DFT results

1. (101) surface of α-cristobalite SiO$_{2}$ bearing 2.4 trimethylsiloxy and 2.4 OH groups per square nanometer, O atom (in N2O; bonded to N, and to Si of the surface) of reacted N2O (turned into CH3N2O (with CH3 from the slab, on Si)), areal coverage of 0.61 per square nanometer: r2SCAN+rVV10 (remark: one of several forms of this termination; other products may be lower) d_O-N 1.39 Å, O(adsorbate)-Si(surface) bond distance 1.69 Å, z coordinate relative to the highest non-hydrogen atom of the slab without adsorbate -0.2 Å
2. clean Ir(111), O atom (bonded to N, and to Ir of the surface) of intact adsorbed N2O, areal coverage of 0.98 per square nanometer: r2SCAN+rVV10 (remark: at best metastable, as a reacted form is lower) d_O-N 1.34 Å, O(adsorbate)-Ir(surface) bond distance 2.04 Å, z coordinate relative to the highest non-hydrogen atom of the slab without adsorbate 2.1 Å